DFT results

According to ωB97X-D3(BJ), gaseous Cu(acac)2⁻ (singlet, anion of: bis(acetylacetonato)copper) has a minimum Cu–O distance between central atom and ligand of 2.092 angstrom, a longest Cu–O distance from the central atom to a ligand of 2.114 angstrom, a smallest angle between two Cu–O bonds at the same Cu atom of 90 degrees and a largest angle subtended at Cu by two O atoms of 121 degrees.
At the HSE06 + Boltzmann transport with a constant mean free path level, In₃Pt₂ (space group P-3m1) (r²SCAN geometry) (remark: not checked against measurements) shows a transverse orbital magnetoresistance Δρ/ρ at Bλ = 100 T nm (averaged over three axes) of 1.0 %, a transverse orbital magnetoresistance Δρ/ρ at Bλ = 1000 T nm (averaged over three axes) of 29 %, an orbital LMR at B × MFP = 100 T nm (mean of three axes) of 0.47 % and an orbital LMR at B × MFP = 1000 T nm (mean of three axes) of 10 %.
According to PBEsol on HSE06 geometries, Mg at the Zn position complexed with an O self-interstitial in InGaZnO₄ (indium gallium zinc oxide) (space group P2/m) (Ga and Zn ordered in rows, charge +1, spin 1/2, about Cs symmetry, nucleus: O with 1 O at 1.33 Å, 1 Mg at 2.12 Å and 1 In at 2.23 Å, part of the defect and with the most spin, mean of 2 alike) has an isotropic ¹⁷O hyperfine constant A_iso of -18.1 MHz, a ¹⁷O dipolar hyperfine coupling T (A∥ = a_iso + 2T) of -69.3 MHz and a N↑ − N↓ in the atom's Voronoi cell of 0.397 electrons.
According to r²SCAN+rVV10, trimethylaluminum (TMA) adsorbed on clean In₀.₅Ga₀.₅As(110) (molecular adsorption, coverage 0.69 nm⁻²) (remark: this method missed its lab check; the alloy is an ordered stand-in) has an E(adsorbate/surface) − E(surface) − ½E(Al2Me6) of -0.72 eV.
According to transition-state theory on r²SCAN+rVV10, the reaction Al-O + H2O → Al-OH + H-O of one molecule with one Al-O bond in vitreous MgAl₂O₄ (one typical bond, r = 1.78 Å, θ(Al–O–Al) = 112°/117° to it, nearest neighbors of attacked Al: 4 O, of leaving O: 3 Al) (remark: not checked against measurements; a learned potential made the glass; other bonds change too; may be several orders of magnitude too high; the search is unsure in glasses with a metal; includes the molecule's move from another atom, where it may react more easily; rough, as the saddle's unstable mode wasn't resolved; the attacked bond doesn't fully break; a higher saddle may lie on the way; no tunnelling or back reaction) has a log10(k/s⁻¹) at 25 °C, with the molecule already next to the bond of -8.2.
According to r²SCAN+rVV10, a wurtzite-phase Zn₀.₆₇Mg₀.₃₃O (0001) layer between two grounded Ti-terminated TiN (111) contacts (8 cation planes thick, ordered alloy with zigzag chains of the rarer cation, rock-salt TiN strained to fit the film, single domain, at the interface that the polarization points away from) (remark: not checked against measurements; the electrode is strained by up to 6.1%; an interface reacted) has an areal density of contacts between oxygen in the film and titanium in the electrode of 33.0 per nm², a smallest interatomic separation between film-side O and electrode-side Ti of 2.14 angstrom, a mean interfacial bond length between film O and electrode Ti of 2.14 angstrom, an areal density of contacts between zinc in the film and titanium in the electrode of 14.7 per nm², a smallest interatomic separation between film-side Zn and electrode-side Ti of 2.63 angstrom and a mean interfacial bond length between film Zn and electrode Ti of 2.78 angstrom.
According to rev-vdW-DF2, the reaction CHNH* → HCN* + H* on Si-terminated tetragonal MoSi2(112) (remark: this method missed its lab check) has a barrier height from the adsorbed reactant to the transition state of 1.03 eV.
At the r²SCAN+rVV10 level, GeCl₄ on am-HfO₂ with a surface OH concentration of 6.7×10¹⁴ cm⁻² (coverage 0.84 per nm², reacted: split into GeCl3 (on O) and Cl (on Hf), 1 Ge-Cl bond opened) (remark: not checked against measurements; one small patch, and a learned potential made the glass; other products may be lower) shows an adsorption energy of the reacted state relative to the gas-phase molecule (negative if exothermic) of -1.54 eV.
At the harmonic transition-state theory on optB88-vdW//rev-vdW-DF2 level, the reaction Ru(dmbd)(CO)3* → Ru(CH3C(CH)C(CH2)CH3)(CO)3* + H* on Ru(0001) precovered with 10.1 H per nm² (1.59 nm² cell, dmbd: 2,3-dimethylbutadiene) (remark: the same calculation in rev-vdW-DF2 missed its lab check on clean surfaces' barriers; the search may have missed a lower arrangement of the layer; may be too fast, as any rise to the separated fragments isn't counted) shows a decadic logarithm of the forward rate coefficient in s⁻¹ at 200 °C of 6.8, a decadic logarithm of the forward rate coefficient in s⁻¹ at 300 °C of 8.0, a decadic logarithm of the forward rate coefficient in s⁻¹ at 400 °C of 8.8 and a log10(reaction probability per collision from the gas) at 300 °C, site blocking by the layer ignored of 0.0.
At the PBE0-D3(BJ) level, the gas-phase reaction ZrI(NMe2)3 → Zr(NMe2)3 + I shows a R(Zr-I_LG) in the reactant, LG = leaving group of 2.801 angstrom, a total bond order to the leaving ligand (Wiberg-Mayer analysis) of 0.80, a relaxed force constant of the breaking bond of 123 N/m, a Bader charge of the leaving ligand in the reactant of -0.68 e and a D_e (frozen fragment geometries) of 437 kJ mol⁻¹.
According to optB88-vdW on rev-vdW-DF2 geometries, an ordered monolayer of the carboxylic acid C11H5F17O2 (R-COOH → RCOO* + ½ H2, R = 1H,1H,2H,2H-perfluorodecyl) on clean W(110) single-crystal surface (1-molecule cell, 2.36 molecules/nm²) (remark: not checked against measurements; noisy by about 0.05 eV) has a φ (uncoated substrate) of 5.06 eV.
At the HSE06+D3(BJ)//r²SCAN+rVV10 level, a 2-atom W nanocluster on a single-layer 1T-PtSe₂ nanosheet (most favorable adsorption geometry found, cluster unreacted with the surface) (remark: the same calculation in r2SCAN+rVV10 missed its lab check; includes a reaction with the surface; rests on an intact structure that is metastable against reacting with the surface; the flat form isn't level) shows an E_b/n relative to isolated adatoms (positive = attractive) of -2.93 eV and a reaction energy for cluster(N) → cluster(N−1) + isolated adatom, all adsorbed of -5.87 eV.